Computed values

Pt(001) in contact with lithium niobate-structured LiNbO3(11−20) by r2SCAN+rVV10 => interfacial distance 1.82 angstrom
CuPd(110) in contact with zircon-structured ZrSiO4(100) by r2SCAN+rVV10 (remark: this method failed a lab check: a work of adhesion's change between two substrates) => work of separation (WoS) 1.01 J m-2, work of adhesion (limited to the metal's work of cohesion) 1.01 J m-2, contact angle 119 degrees